Computed values

Task: estimate the DFT (r2SCAN) result for Sr3TaO6 (P21/c) (remark: has imaginary modes).
Answer: softest phonon mode frequency (negative if unstable) -142 cm^-1